Simulation summary

crystal; space group; system; method; remark; result
gas-phase dissociation tBuNHNH2 → NHtBu + NH2; -; parent molecule: tert-butylhydrazine; CCSD(T)//ωB97X-D3(BJ); not checked against measurements; bond dissociation energy (BDE) at 0 K 2.68 eV
5-atom Rh cluster on the bare MgO(100) surface; -; minimum-energy configuration found, non-reacted with the surface; r2SCAN+rVV10; this method missed its lab check; "average adatom–adatom binding energy per atom of the cluster, isolated-adatom reference (positive = attractive) 1.94 eV; adatom detachment energy (one atom, final state an isolated adatom) 3.24 eV; energy per atom above the bulk-metal reference 2.33 eV; cohesive energy per atom of the adsorbed cluster, including its bonding to the surface, vs. free atoms (positive = bound) 3.45 eV; E_3 + E_2 − EN (adsorbed clusters, N the total number of atoms) 3.98 eV"
the gas-phase dissociative ionization e⁻ + ZrH3Cl → ZrH3 + Cl⁺ + 2 e⁻; -; -; ωB97M-V//ωB97X-D3(BJ); not checked against measurements; 0 K thermochemical threshold energy 18.26 eV
polar orthorhombic (Pca21) ZrO2 with Ga on 6.25% of the cation sites and Ta on 6.25% of the cation sites; -; stress-free, one quasi-random Zr28Ga2Ta2O64 cell; DFT (LDA); not checked against measurements; "a lattice parameter 5.210 Å; lattice constant b 4.988 Å; unit-cell edge c 5.013 Å"
gas-phase dissociative electron attachment e⁻ + GeMe2(OMe)2 → GeMe(OMe)2⁻ + CH3; -; -; B2GP-PLYP-D3(BJ)//ωB97X-D3(BJ); not checked against measurements; 0 K thermochemical threshold energy 1.47 eV
amorphous In-Ga-Zn oxide (In:Ga:Zn = 4:1:1); -; O atom (bonded to 3 In and 1 Ga at 1.98 to 2.43 Å), defect-free, quenched sample 3; r2SCAN with semicore states; "such values missed their lab check; a learned potential made the glass; the sign means little, as η is near 1"; C_Q(¹⁷O) -1.47 MHz
amorphous In-Ga-Zn oxide (In:Ga:Zn = 2:1:1); -; "Ga atom (neighbours O at 1.87, 1.92, 1.96 and 2.07 Å; nearest metal Zn at 2.94 Å; 1.86 Å from the defect) with the most spin in its sphere at an O vacancy (charge +1; the missing O was bonded to 1 In, 2 Ga and 1 Zn; nearest metals Ga at 1.8 Å, Ga at 1.9 Å, In at 2.2 Å, Zn at 2.2 Å and In at 3.7 Å)"; DFT-r2SCAN; "not checked against measurements; a learned potential made the glass; this method's Ga and In couplings were 30 to 70% too small in two measured radicals; the isotropic part lacks core polarization; this form is never the stable one in HSE06"; "isotropic average Tr(A)/3 of the ⁶⁹Ga hyperfine tensor 617 MHz; smallest-magnitude ⁶⁹Ga A-tensor principal value 582 MHz; ⁶⁹Ga hyperfine tensor eigenvalue of second-largest magnitude 585 MHz; largest-magnitude principal value of the ⁶⁹Ga hyperfine tensor 684 MHz"
Cd-substituted m-phase HfO2 (P21/c) with a Cd cation fraction of 3.12% and a compensating O-vacancy fraction of 1.56%; -; zero stress, one Hf31CdO63 special quasirandom structure (SQS); DFT (LDA); not checked against measurements; mean electronic dielectric constant 4.95
interstitial carbon just below the Co/Si-terminated (110) surface of CoSi2; -; 1.2 C atoms/nm², lowest-energy site 2.15–4.3 Å below the surface; BEEF-vdW on rescaled rev-vdW-DF2 geometries; "the same calculation in rev-vdW-DF2 missed its lab check on pure metals; metastable, as a structure with a displaced host atom lies lower"; "E_abs (C reference: CH4(g) − 2 H2(g), exothermic if < 0) 3.85 eV; energy difference ΔE with respect to C at the surface adsorption site 1.44 eV"
the gas-phase reaction Ge(NMe2)4 + HF → GeF(NMe2)3 + HNMe2; -; -; ωB97M(2)//PBE0-D3(BJ); not checked against measurements; reaction enthalpy at 298 K -58.2 kJ mol⁻¹
product complex of the gas-phase ligand exchange Nb((CH3)3CN)(N(CH3)2)3 + SiH2Cl2 → Nb((CH3)3CN)(N(CH3)2)2Cl + SiH2ClN(CH3)2; -; singlet spin state; ωB97X-D3(BJ); -; "Si–N separation for the bond created by the reaction 1.82 Å; Si-N MBO (bond formed on reaction) 0.81"
AlSb; F-43m, No. 216; N on the Sb site (NSb); r2SCAN+rVV10 with HSE06 band edges; -; highest stable charge state 0.00 e
amorphous In-Ga-Zn-O (In:Ga:Zn = 3:1:1); -; O atom (bonded to 2 In and 2 Zn at 1.96 to 2.18 Å), pristine structure from quench run 2; DFT-r2SCAN; "such values missed their lab check; a learned potential made the glass"; "C_Q(¹⁷O) -3.31 MHz; quadrupolar asymmetry parameter ηQ 0.66"
(101) surface of α-cristobalite SiO2 with a single-silanol density of 4.9 nm⁻²; -; "C atom (in C9H23HfN3; bonded to 3 H and C; one of 3 alike) of the adsorbed product of the step O-Hf(NEtMe)3* + H → O-Hf(NEtMe)2(NMeCHMe)* + H2 (earlier: Hf(NEtMe)4 binds at O-H and loses NEtMe as HNEtMe), adsorbed at an areal density of 0.61/nm²"; PBEsol ΔSCF on r2SCAN+rVV10 geometries; "its lab check passed, but had no case like this; the product may have lower forms"; carbon 1s ionisation energy referred to the adsorbate-free surface's vacuum level after calibration against a single measured line 290.07 eV
atomic O adsorbed on Ru(0001), with a full layer of H in fcc hollows; -; coverage 0.99 per nm²; r2SCAN+rVV10; "at best metastable, as a reacted form is lower in r2SCAN+rVV10; a bond of the surface opens"; minimum O-Ru distance between adsorbate O and surface Ru 1.98 Å
amorphous InGaZnO4; -; "O atom (bonded to 2 In and 1 Ga; 3.72 Å from the defect) at an O vacancy holding one H (charge +1; as H on metal; the missing O was bonded to 1 In, 1 Ga and 2 Zn; nearest metals Ga at 1.9 Å, In at 2.3 Å, Zn at 2.6 Å, Zn at 3.1 Å and In at 3.6 Å)"; DFT-r2SCAN; "such values missed their lab check; a learned potential made the glass; includes a lasting rearrangement of the glass"; "C_Q(¹⁷O) 5.43 MHz; quadrupolar asymmetry parameter ηQ 0.55"
cleavage of hydrogen from surface-bound SiHBr, with SiBr and H both staying adsorbed, on tetragonal WSi2(112) terminated by silicon; -; -; harmonic transition-state theory on rev-vdW-DF2; "this method missed its lab check on barriers; the barrier may be too low, as DFT didn't follow the whole path"; common logarithm of the rate constant of the back reaction in s⁻¹ per site, at 300 °C and unit coverages 6.6
gaseous Te(NEtMe); -; name: (ethylmethylamido)tellurium; ωB97M-V//ωB97X-D3(BJ); not checked against measurements; adiabatic electron affinity (AEA) 1.64 eV
the gas-phase dissociation S3⁻ → S2⁻ + S; -; parent molecule: trisulfur; ωB97M-V//ωB97X-D3(BJ); not checked against measurements; fragmentation energy at 0 K 3.36 eV
antipolar Pbca Hf0.5Zr0.5O2 (100) slab in vacuum (6 cation layers); -; indexed on a 10.0 × 5.2 × 5.1 Å cell, Hf and Zr in alternate planes, in-plane lattice relaxed, with areas as cut, bare; one-shot HSE06 on r2SCAN+rVV10 orbitals and geometries; "not checked against measurements; the k-mesh can miss a band edge"; electron affinity E_vac − EC (bulk EC, avg. of both faces) 3.00 eV
MoCl4 adsorbed on Mo(110) with an O precoverage of 10.7 nm⁻²; -; A = 1.12 nm²; rev-vdW-DF2; "it may split as it lands; a ligand has nearly left the adsorbed molecule; the layer has a lower arrangement that the search missed"; "shortest Mo-Mo bond length at the adsorbate/surface interface 2.58 Å; nearest surface Mo distance from adsorbate Cl 2.46 Å; r_max(Mo–Cl), adsorbate-internal bonds 2.96 Å"
the aqueous conversion of [Hg(NH3)(OH)(H2O)2]⁺ (seesaw, singlet) to [Hg(NH3)(OH)(H2O)]⁺ (T-shaped, singlet); -; balanced by liquid water; ωB97M-V/SMD//B3LYP-D4 with 12 explicit outer waters and a learned potential's vibrations; "not checked against measurements; unsure by about 10 kJ/mol"; standard Gibbs free energy change at 25 °C 1.0 kJ mol⁻¹
electron-induced dipolar dissociation of gaseous HfH3Cl into H⁻ and HfH2Cl⁺; -; -; CCSD(T)//ωB97X-D3(BJ); not checked against measurements; 0 K thermochemical threshold energy 10.04 eV
HfO2 (polar orthorhombic Pca2₁) doped with Sc on 6.25% of the cation sublattice and charge-balanced by vacancies on 1.56% of O sites; -; biaxially strained (-3%) (111) film, one Hf30Sc2O63 special quasi-random supercell, monodomain state, direction 1 the long axis and direction 3 the polar axis, with P measured from fluorite; DFT (LDA); not checked against measurements; "piezoelectric coefficient e33 -2.02 C/m²; piezoelectric coefficient e31 -0.63 C/m²; piezoelectric coefficient e32 -1.51 C/m²; piezoelectric coefficient e15 -0.01 C/m²; piezoelectric coefficient e24 0.78 C/m²"
the gas-phase dissociative electron attachment e⁻ + MoCp(CO)3 → Mo(CO)3⁻ + Cp; -; -; PBE0-D3(BJ)//ωB97X-D3(BJ); not checked against measurements; 0 K thermochemical threshold energy 2.54 eV
H-transfer step from adsorbed BHF2 to the Rh(111) surface, BHF2* → BF2* + H*; -; -; harmonic transition-state theory on r2SCAN+rVV10//rev-vdW-DF2; "the same calculation in rev-vdW-DF2 missed its lab check on barriers; no saddle, as the path falls straight to the products; the slab's lower magnetic state isn't used; a reactant or product has no intact minimum"; common logarithm of the rate constant of the back reaction in s⁻¹ per site, at 300 °C and unit coverages 3.8
reaction 2 Ni(CH2CHCH2)2(g) + 6 Al(CH3)2Cl(g) → Ni2Al3(s) + 3 Al(CH3)Cl2(g) + 21/2 C2H2(g) + 13 H2(g); -; -; ωB97M-V with measured sublimation enthalpies and rev-vdW-DF2's formation energy of the solid; this method missed its lab check; ΔH_rxn(298 K) 20.49 eV
As2Se3; C2/m; interstitial Ru; r2SCAN+rVV10; "a lower state may be missing; the spin is unsure; the guest may have taken a host atom's site"; "unpaired electron number in the q = +3 state 1; local magnetic moment on the Ru atom in charge state +3, within its PAW sphere 0.51 μB"
weberite-type Ag2Te2O7; -; r2SCAN-relaxed structure, a < c < b; r2SCAN+SOC + Boltzmann transport with a constant mean free path; "not checked against measurements; its Fermi surface is small, so slight doping could change this greatly; it has a gap, or nearly one, in some functional, so may be no metal"; "Δρ⊥/ρ0 (orbital, averaged over three axes, Bλ = 100 T·nm) 1.6 %; Δρ⊥/ρ0 (orbital, averaged over three axes, Bλ = 1000 T·nm) 65 %; longitudinal orbital MR (three-axis average, field × mean free path = 100 T nm) 0.32 %; longitudinal orbital MR (three-axis average, field × mean free path = 1000 T nm) 3.4 %"
Ge; Fd-3m, No. 227; brittle cleavage on a (111) plane containing an interstitial hydrogen layer, hydrogen sheet concentration 14.31/nm², equivalent to 2 in each primitive planar cell, neutral supercell, split at an interlayer distance of 2.46 Å; DFT-r2SCAN; "the guests by themselves already part the crystal; on a k-mesh that may miss the band edges"; "computed band gap at a rigid opening of 0.25 Å 0.58 eV; computed band gap at a rigid opening of 0.45 Å 0.58 eV; computed band gap at a rigid opening of 0.65 Å 0.58 eV; computed band gap at a rigid opening of 0.9 Å 0.58 eV; computed band gap at a rigid opening of 1.08 Å 0.58 eV; computed band gap at a rigid opening of 1.4 Å 0.58 eV"
N at the coincidence interface of Rh(111) with O-terminated α-quartz SiO2(0001); -; substituting for Rh 1.8 Å from the interface plane, one solute atom per 0.81 nm², matched at 13:4 surface cells, rotated by 13.9°, SiO2 strained by -1.5% and -1.5%; DFT-r2SCAN; "not checked against measurements; an idealized interface, with no sites tried inside the SiO2; the solute relaxes over 1 Å off that site"; E_seg vs. interstitial solute in bulk Rh (E_seg < 0: segregation favored) -0.38 eV
Cs5Cd2Tl11; Amm2; r2SCAN structure, axes a < c < b; DFT-r2SCAN; -; "resistivity–mean free path product for transport along a, constant-λ approximation 23.8 ×10⁻¹⁶ Ω m²; (ρ₀λ)_b, constant mean free path 295 ×10⁻¹⁶ Ω m²; c-axis ρ₀λ figure of merit in the constant-mean-free-path approximation 446 ×10⁻¹⁶ Ω m²; resistivity scaling figure of merit ρλ (constant-λ approximation, from orientation-averaged σ) 62.9 ×10⁻¹⁶ Ω m²"